Calculated properties

Within r2SCAN meta-GGA, C3 Lu2 Mo2(001) in C2/m, no. 12 is found to have a vacuum work function of 3.28 eV.